Simulation summary

Compound & System & Functional & Remark & Thermochemical threshold at 0 K [eV] \\
\hline
gas-phase dissociative ionization e⁻ + Fe(acac) → Fe⁺ + acac + 2 e⁻ & acac: acetylacetonato & r2SCAN-D4//ωB97X-D3(BJ) & not checked against measurements; a ground state's spin is unsure & 11.54 \\
the gas-phase ion-pair formation e⁻ + CH3F → CH3⁺ + F⁻ + e⁻ & - & r2SCAN-D4//ωB97X-D3(BJ) & not checked against measurements & 11.39 \\
the gas-phase dissociative ionization e⁻ + SiF3(NH3) → SiF3 + NH3⁺ + 2 e⁻ & - & r2SCAN-D4//ωB97X-D3(BJ) & not checked against measurements & 10.44 \\
gas-phase electron-impact dissociative ionization MoO2HCl + e⁻ → Cl⁺ + MoO2H + 2e⁻ & - & PBE0-D3(BJ)//ωB97X-D3(BJ) & not checked against measurements & 17.43 \\
the gas-phase dissociative ionization e⁻ + AlH2Et → AlH2⁺ + C2H5 + 2 e⁻ & - & r2SCAN-D4//ωB97X-D3(BJ) & not checked against measurements & 10.22 \\
loss of neutral OH on electron ionization of gas-phase Os(OH) to leave Os⁺ and 2 free electrons & - & PBE0-D3(BJ)//ωB97X-D3(BJ) & not checked against measurements; includes a large, rough spin-orbit shift & 11.90 \\
F-atom loss on electron ionization of gaseous ReOF2 (products: ReOF⁺ + F + 2 e⁻) & - & CCSD(T)//ωB97X-D3(BJ) & not checked against measurements; some of this molecule's thresholds have a large triples correction & 14.52 \\
the gas-phase dissociative ionization e⁻ + TeCl(SH) → Te(SH)⁺ + Cl + 2 e⁻ & - & B2GP-PLYP-D3(BJ)//ωB97X-D3(BJ) & not checked against measurements; a ground state's spin is unsure & 10.99 \\
gas-phase ion-pair formation e⁻ + GeMe3(OSiMe3) → GeMe2(OSiMe3)⁺ + CH3⁻ + e⁻ & - & PBE0-D3(BJ)//ωB97X-D3(BJ) & not checked against measurements & 9.58 \\
gas-phase dissociative ionization e⁻ + PH2(vinyl) → PH(vinyl) + H⁺ + 2 e⁻ & - & ωB97M-V//ωB97X-D3(BJ) & not checked against measurements & 16.70 \\
the gas-phase dissociative ionization e⁻ + SOCl → SO + Cl⁺ + 2 e⁻ & - & PBE0-D3(BJ)//ωB97X-D3(BJ) & not checked against measurements & 15.41 \\
gas-phase ion-pair dissociation e⁻ + MnOF2 → MnF2⁺ + O⁻ + e⁻ & - & CCSD(T)//ωB97X-D3(BJ) & not checked against measurements; some of this molecule's thresholds have a large triples correction; spin-contaminated & 12.57 \\
gas-phase electron-impact dissociative ionization InF2I + e⁻ → I⁺ + InF2 + 2e⁻ & - & CCSD(T)//ωB97X-D3(BJ) & not checked against measurements & 12.85 \\
gas-phase ion-pair dissociation e⁻ + GaBr3(C2H4) → GaBr2(C2H4)⁺ + Br⁻ + e⁻ & - & r2SCAN-D4//ωB97X-D3(BJ) & not checked against measurements & 7.16 \\
dissociative electron attachment to gas-phase FeH(CO) producing FeH⁻ and CO & - & B2GP-PLYP-D3(BJ)//ωB97X-D3(BJ) & not checked against measurements; spin-contaminated & 1.08 \\
dissociative electron attachment to gas-phase MgH(NH2) yielding Mg(NH2)⁻ + H & - & B2GP-PLYP-D3(BJ)//ωB97X-D3(BJ) & not checked against measurements & 1.92 \\
gas-phase dissociative ionization e⁻ + nBuOH → nPr + CH2OH⁺ + 2 e⁻ & parent molecule: 1-butanol & r2SCAN-D4//ωB97X-D3(BJ) & - & 10.98 \\
dissociative ionization of gaseous CoCl2(AsH3) by electron impact to give CoCl2 + AsH3⁺ + 2 e⁻ & - & ωB97M-V//ωB97X-D3(BJ) & not checked against measurements & 10.21 \\
the gas-phase dissociative electron attachment e⁻ + SnH3(SH) → SnH2(SH) + H⁻ & - & CCSD(T)//ωB97X-D3(BJ) & not checked against measurements & 2.40 \\
gas-phase dissociative ionization e⁻ + Hdmpd → (CH3)2CCHC(CH2)2 + H⁺ + 2 e⁻ & parent molecule: 2,4-dimethyl-1,3-pentadiene & B2GP-PLYP-D3(BJ)//ωB97X-D3(BJ) & this method's mean absolute error is over its lab check's limit & 17.31 \\
gas-phase dissociative ionization e⁻ + Nb(NtBu)Br2 → Nb(NtBu)Br + Br⁺ + 2 e⁻ & - & PBE0-D3(BJ)//ωB97X-D3(BJ) & not checked against measurements & 16.02 \\
electron-impact cracking of Pt(CO)2(NH3) gas to Pt(CO)(NH3)⁺ + CO + 2e⁻ & - & ωB97M-V//ωB97X-D3(BJ) & not checked against measurements & 8.16 \\
gas-phase ion-pair dissociation e⁻ + GaCl(OH) → Ga(OH)⁺ + Cl⁻ + e⁻ & - & CCSD(T)//ωB97X-D3(BJ) & not checked against measurements & 8.21 \\
the gas-phase ion-pair formation e⁻ + ZnMe(OPh) → Zn(OPh)⁻ + CH3⁺ + e⁻ & - & ωB97M-V//ωB97X-D3(BJ) & not checked against measurements & 10.72 \\